Simulation summary

Compound & System & Method & Remark & Result \\
\hline
freestanding (111)-oriented film of cubic ZrO2 (P-43m, 8 cation layers thick) & bare, held to its symmetry & r2SCAN+rVV10 & not checked against measurements; keeps its phase only while its symmetry is held & average Bader charge on the cations of cation plane 1, counting from the surface of higher vacuum energy 2.68 e; average Bader charge on the cations of cation plane 2, counting from the surface of higher vacuum energy 2.70 e; average Bader charge on the cations of cation plane 3, counting from the surface of higher vacuum energy 2.70 e; average Bader charge on the cations of cation plane 4, counting from the surface of higher vacuum energy 2.70 e; average Bader charge on the cations of cation plane 5, counting from the surface of higher vacuum energy 2.70 e; average Bader charge on the cations of cation plane 6, counting from the surface of higher vacuum energy 2.70 e \\
t-HfO2 (110) slab in vacuum (P42/nmc, 4 cation layers) & indexed on a 3.6 × 3.6 × 5.2 Å cell, with 2 × (O replaced by 2 F) on each face per 26 Å² cell & r2SCAN+rVV10 & not checked against measurements; the film left that phase as it relaxed, and what it became depends on the search & average net cation charge from Bader analysis in cation layer 1 from the surface, mean of both surfaces 2.75 e; average net cation charge from Bader analysis in cation layer 2 from the surface, mean of both surfaces 2.65 e \\
a free-standing (010) film of 6 cation layers cut from monoclinic (P21/c) Hf0.5Zr0.5O2 & Hf and Zr in alternate planes, with 1 × (O replaced by 2 Cl) on each face per 27 Å² cell & r2SCAN+rVV10 & not checked against measurements & average Bader charge on the cations of cation plane 1, counting from the surface of higher vacuum energy 2.55 e; average Bader charge on the cations of cation plane 2, counting from the surface of higher vacuum energy 2.66 e; average Bader charge on the cations of cation plane 3, counting from the surface of higher vacuum energy 2.66 e; average Bader charge on the cations of cation plane 4, counting from the surface of higher vacuum energy 2.66 e; average Bader charge on the cations of cation plane 5, counting from the surface of higher vacuum energy 2.66 e; average Bader charge on the cations of cation plane 6, counting from the surface of higher vacuum energy 2.55 e \\